Cu₃Pt₆WMo₂ (No. 65); MACE-MPA-0 (machine-learned potential); formation energy: -0.27 eV/atom
KSe (P-62m), Cs substituting for K (site 1 of 2), 1 in 18; WC (remark: doubtful: it includes the strain energy of another functional's geometry); substitution energy: -0.07 eV
NiCa₂ (No. 63), (001) surface plane, 7.9 Å thick film; HISS; density of states within about 0.2 eV of the Fermi level: 0.629 states/eV per atom
Ta₄HfSi₃ (No. 140), (101) surface plane, 9.0 Å thick film; HISS (remark: doubtful: it includes the strain energy of another functional's geometry); surface energy: 2.11 J/m2